When a neutral missing vanadium atom (Va_V) (14-fold site) in tetragonal NiV8 (space group I4/mmm, #139) (supercell of 27 atoms) is calculated with DFT (PBEsol), the density of states within about 0.4 eV of the Fermi level is 1.190 states/eV per atom.

We ran r2SCAN meta-GGA on a germanium dopant on a carbon site (GeC) (site 7 of 7) in rhombohedral TaSi6C7 (space group R3m, #160) (14.3% Ge doping) and found that its density of states within about 0.4 eV of the Fermi level is 0.184 states/eV per atom.

When a neutral C interstitial in Au2Cu2Sn3Bi (space group P3m1) (32-atom cell) is calculated with SOGGA, the density of states within about 0.4 eV of the Fermi level is 0.397 states/eV per atom.

We ran r²SCAN+SOC on cubic W7Ta (space group Pm-3, #200) (remark: doubtful) and found that its density of states within about 0.4 eV of the Fermi level is 0.464 states/eV per atom.